a free-standing (101) film of 6 cation layers cut from tetragonal (P42/nmc) ZrO2 (indexed on a 3.6 × 3.6 × 5.2 Å cell, bare, doped with 1 Sn for Zr per 45 Å² cell, dopants in the outermost cation layer) was studied in PBEsol on r2SCAN+rVV10 geometries (remark: not checked against measurements), where its solution energy (taking up rutile SnO2 and giving off monoclinic ZrO2) equals 0.199 eV per Sn and its doping-induced change in the vacuum level difference (dopant-side surface minus opposite surface) equals -0.01 eV. An In atom (bonded to 6 O; to 7 O without the defect; 2.37 Å from the defect) at an O vacancy (charge +2; the missing O was bonded to 2 In and 2 Ga; nearest metals Ga at 2.3 Å, Ga at 2.3 Å, In at 2.4 Å, In at 2.4 Å and In at 3.6 Å) in amorphous oxide of In and Ga in the atomic ratio 2:1 was studied in DFT-r2SCAN (remark: not checked against measurements; a learned potential made the glass; without the cell's charged background, about 0.2 eV higher per unit of positive charge; with the core hole its sign may differ), where its initial-state In 1s core-level binding energy shift relative to the In average in the defect-free film equals 0.00 eV and its initial-state indium 1s core-electron binding energy minus that of the same atom without the defect equals 0.03 eV. The band of the O-H stretch of OH bonded to Si (one mode per cell) at the reacting site after the step O-HfCl3* + H2O2 → O-HfCl2(OOH)* + HCl (earlier: HfCl4 binds at O-H and loses Cl as HCl) on α-cristobalite SiO2(101) with 4.9 single silanols per nm² (1.6 nm² cell) was studied in DFT-PBEsol (remark: such values missed their lab check in r2SCAN+rVV10; the product may have lower forms), where its ω_harm equals 3621 cm⁻¹. An In atom (with a share of the trapped electrons; neighbours O at 2.08, 2.11, 2.13 and 2.28 Å; nearest metal In at 2.94 Å; 1.83 Å from the defect) at an O vacancy (charge 0; the missing O was bonded to 3 In; nearest metals In at 1.6 Å, In at 1.8 Å, In at 2.3 Å, Ga at 3.6 Å and In at 3.8 Å) in amorphous oxide of In and Ga in the atomic ratio 3:1 was studied in HSE06 on r2SCAN geometries (remark: such values missed their lab check, which had only other elements; a learned potential made the glass; the sign means little, as η is near 1), where its ¹¹⁵In quadrupole coupling C_Q (eQV_zz/h) equals -126 MHz and its quadrupolar asymmetry parameter ηQ equals 0.90. the Ruddlesden-Popper phase Sr₅Sn₄O₁₃ (stress-free, space group Cmc21, the ideal Ruddlesden-Popper cell's axes a ≤ b, single domain at 0 K and fixed strain) was studied in r2SCAN+rVV10 with PBEsol's Born charges and ε∞ (remark: not checked against measurements), where its ΔD/(ε0 ΔE) along b between E = ±1 MV/cm equals 16.8, its induced polarization along b at 1 MV/cm (stiffer sense) equals 1.39 μC cm⁻², its Wst (1 MV/cm, E ∥ b, stiffer sense) equals 0.69 J/cm³, its induced polarization along b at 1 MV/cm for the field polarity with the larger response equals 1.40 μC cm⁻² and its energy storage density at 1 MV/cm along b, in the softer direction equals 0.70 J/cm³. Within ωB97X-D3(BJ), the transition state of the gas-phase ligand exchange SiH2Cl2 + Si(CH3)3(N(CH3)2) → SiHCl2N(CH3)2 + SiH(CH3)3 (singlet path) is found to have a magnitude of the imaginary vibrational frequency of 173 cm⁻¹, an internuclear distance R(Si–Si) of the extra bond between the two reacting species of 2.80 Å, a Si-Si Mayer index, additional bond between the reaction partners of 0.20 and a Hirshfeld fragment charge (first reactant) of -0.16 e. C solute at the bcc W Σ13 (510)[001] STGB (interstitial, 1.3 solute atoms per nm²) was studied in r2SCAN + Landauer transport (remark: this method missed its lab check on pure metals' clean boundaries; may not be converged), where its solute-induced increase in specific grain boundary resistance equals 0.027 fΩ m², its AR equals 0.816 fΩ m², its average probability of electron reflection equals 41.8 % and its Landauer–Büttiker conductance per unit area equals 0.5120 ×10¹⁵ S/m². Within DD-r2SCAN, Ga_Zr-Ga_Zr in baddeleyite (ZrO₂) (in its lowest form at each charge) (remark: not checked against measurements) is found to have a ΔV_rel (q = -2, EF = EV) of 0.4 Å3, a trace of the relaxation volume tensor for q = -2, EF at the CBM of -0.2 Å3, a change in formation energy per unit tensile biaxial strain in the (001) plane for charge state -2 with the Fermi level at the valence band maximum of 165 meV/% and a strain sensitivity of the charged-state formation energy at the VBM, q = -2, uniaxial tensile stress along [100], signed per unit tensile strain of -62 meV/%. the reaction Rh(CH2CHCH2)3* + H* → Rh(CH2CHCH2)2* + CH3CHCH2* on Rh(111) was studied in r2SCAN+rVV10//rev-vdW-DF2 (remark: this method puts whole depositions too far uphill; the slab's lower magnetic state isn't used), where its reaction energy at infinite separation of the adsorbed species equals -1.71 eV. An O atom (bonded to 1 Ga and 3 Zn; 3.66 Å from the defect) at an O vacancy holding one H (charge +1; as H on metal; the missing O was bonded to 2 Ga and 1 Zn; nearest metals Ga at 1.7 Å, Zn at 2.0 Å, Ga at 2.9 Å, Zn at 3.1 Å and Ga at 3.4 Å) in amorphous Ga-Zn oxide (Ga:Zn = 1:5) was studied in LAK on r2SCAN geometries (remark: such values missed their lab check; a learned potential made the glass), where its C_Q(¹⁷O) equals -2.66 MHz. Within r2SCAN-D4/SMD//B3LYP-D4, the H₃O⁺-assisted cleavage of the Si–N bond of Si(NH₂)₂F-N(SiH₃)₂ (a Si3N4 model cluster) by H₃PO₄ in water (3 further explicit waters, etchant at 1 mol/L, its parts already together, associative path) (remark: this method missed its lab check) is found to have a ΔG‡ of TS5 measured from the separated reactants (2 H transfers, 25 °C) of -65.4 kJ/mol, a ΔG for forming the fifth intermediate, an adduct, from the separate reactants at 25 °C of -90.4 kJ/mol, a Gibbs free energy of TS6 (Si-N bond cleavage) relative to the separated reactants at 25 °C of -71.9 kJ/mol and a G(product complex) − G(separated reactants) at 25 °C of -98.2 kJ/mol. Within PBEsol ΔSCF on r2SCAN+rVV10 geometries, a C atom (bonded to H, 2 C and Co, and to Ir of the surface) of intact adsorbed CoCp2 on pristine Ir(111) (coverage 0.98 per nm²) (remark: its lab check passed, but had no case like this; partly dissociated, with a bond stretched by over 18%; may be in another magnetic state) is found to have a C 1s binding energy (referenced to the Fermi level, calibrated to one measured line) of 284.21 eV.